Simulation summary

## monoclinic hafnium(IV) oxide [P2_1/c], substitutional W on the Hf site adjacent to substitutional Ba on the Hf site, charge +1, spin 1/2, about C1 symmetry, nucleus: O with 3 Hf at 2.05 to 2.12 Å, 2.65 Å from the atom with the most spin
r²SCAN on HSE06 geometries results
remark: a lower, rearranged state exists
CQ(¹⁷O): -0.55 MHz
atomic spin population (Voronoi partitioning): 0.029 electrons

## zirconium(III) nitride [Fm-3m], solute Sb atoms, rich limits set by the pure elements or spontaneous vacancies, ignoring other compounds
RPBE on r²SCAN geometries results
remark: not checked against measurements
equilibrium interstitial diffusion activation energy Q in the Zr-rich limit, measured from its lowest-energy site: 8.42 eV
equilibrium interstitial diffusion activation energy Q in the N-rich limit, measured from its lowest-energy site: 10.15 eV